First-principles data

With GGA-PBE, we obtain for body-centered cubic aluminium (remark: doubtful) an average electron speed at the Fermi level of 16.14 10⁵ m/s.
Calculations on trigonal CuAl2 (P-3m1, no. 164) (ε_biax = +2% in the (0001) plane) with WC (remark: doubtful) yield an average electron speed at the Fermi level of 9.896 10⁵ m/s and an E_strain of 6.630 meV per atom.
Calculations on tetragonal NaInSe (P4/mmm, no. 123) with r²SCAN yield an average electron speed at the Fermi level of 6.491 10⁵ m/s.
Calculations on rhombohedral PbSiPAs (R3m, no. 160) (under 2 GPa pressure) with rev-vdW-DF2 yield an average electron speed at the Fermi level of 10.23 10⁵ m/s.
Calculations on hcp lutecium (under 6 GPa pressure) with vdW-DF2 (remark: doubtful) yield an average electron speed at the Fermi level of 2.988 10⁵ m/s.
With rSCAN, we obtain for L10 CuNi (P4/mmm, no. 123) ([110] axis strained uniaxially by +1%) an average electron speed at the Fermi level of 3.249 10⁵ m/s.
Calculations on simple cubic elemental tin with LDA (remark: doubtful) yield an average electron speed at the Fermi level of 13.49 10⁵ m/s.
Calculations on cubic Co2FeGe (Fm-3m, no. 225) (in the unit cell of FeCo2In) with GGA-PBE yield an average electron speed at the Fermi level of 6.416 10⁵ m/s and a largest local magnetic moment (spin contribution) of 3.157 μ_B.
With MS2, we obtain for Sb (Pm-3m) an average electron speed at the Fermi level of 15.90 10⁵ m/s.
With GGA-PBE, we obtain for cubic ZnTi3 (Pm-3m, no. 221) (in the unit cell of Ti3Au) an average electron speed at the Fermi level of 1.836 10⁵ m/s, a shear modulus (VRH average) of 48.03 GPa, a Young's modulus (Voigt–Reuss–Hill average) of 123.3 GPa, an elastic constant C11 of 149.3 GPa, an elastic constant C12 of 68.20 GPa and an elastic constant C44 of 53.78 GPa.
With optB88-vdW, we obtain for B2 RhAl (Pm-3m, no. 221) (in the unit cell of FeRh) an average electron speed at the Fermi level of 4.822 10⁵ m/s, a shear modulus (VRH average) of 86.75 GPa, a Young's modulus (Voigt–Reuss–Hill average) of 227.0 GPa, an elastic constant C11 of 286.7 GPa, an elastic constant C12 of 152.3 GPa and an elastic constant C44 of 102.9 GPa.
Calculations on NiAs-type manganese(II) telluride ([0001] axis strained uniaxially by -4.5%) with LDA yield an average electron speed at the Fermi level of 2.894 10⁵ m/s and a largest local magnetic moment (spin contribution) of 3.688 μ_B. Measurements on unstrained MnTe (NiAs type, P63/mmc) find an ordered moment of 5 μB (for Mn).
With GGA-PBE, we obtain for cubic ReO3 (Pm-3m) (+1% uniaxial strain along [001]) an average electron speed at the Fermi level of 8.462 10⁵ m/s, an E_strain of 2.504 meV per atom and an axial stress under uniaxial loading (tensile positive) of 5.782 GPa.
With GGA-PBE, we obtain for hexagonal iron monotelluride (P6_3/mmc, no. 194) (remark: not the ground state; doubtful) an average electron speed at the Fermi level of 1.351 10⁵ m/s and a largest local magnetic moment (spin contribution) of 2.420 μ_B. In experiments on FeTe (P4/nmm), the ordered moment is 2 μB (for Fe, approximate, slightly off-stoichiometric).
Calculations on trigonal PbSiGe2 (P3m1, no. 156) (+1.5% biaxial strain parallel to (0001), zero out-of-plane strain) with r²SCAN (remark: doubtful) yield an average electron speed at the Fermi level of 3.749 10⁵ m/s.
With LDA, we obtain for AlSb (Pm-3m) (remark: doubtful) an average electron speed at the Fermi level of 13.20 10⁵ m/s.
With LDA, we obtain for tetragonal GePb3 (P-4m2, no. 115) (remark: doubtful) an average electron speed at the Fermi level of 5.456 10⁵ m/s.
Calculations on tetragonal CoMnTi2 (P4/mmm, no. 123) with r²SCAN yield an average electron speed at the Fermi level of 3.928 10⁵ m/s and a largest local magnetic moment (spin contribution) of 0.990 μ_B.
Calculations on orthorhombic tellurium (Pmma, no. 51) with GGA-PBE (remark: doubtful) yield an average electron speed at the Fermi level of 11.39 10⁵ m/s.
Calculations on CaMgSn2 (P4/mmm) with GGA-PBE (remark: doubtful) yield an average electron speed at the Fermi level of 7.035 10⁵ m/s.
With PBE+D3, we obtain for trigonal AlCuAg2 (P3m1, no. 156) ([11-20] axis strained uniaxially by -1.6%) (remark: doubtful) an average electron speed at the Fermi level of 9.414 10⁵ m/s.
With LDA, we obtain for NiAs-type nickel monosulfide ([1-100] axis strained uniaxially by -1%) (remark: doubtful) an average electron speed at the Fermi level of 3.560 10⁵ m/s.
Calculations on tetragonal Co2TaNb (P4/mmm, no. 123) with WC yield an average electron speed at the Fermi level of 2.583 10⁵ m/s and a largest local magnetic moment (spin contribution) of 1.371 μ_B.
With r²SCAN+rVV10, we obtain for rhombohedral Eu2SSe (R-3m, no. 166) an average electron speed at the Fermi level of 1.498 10⁵ m/s and a largest local magnetic moment (spin contribution) of 6.530 μ_B.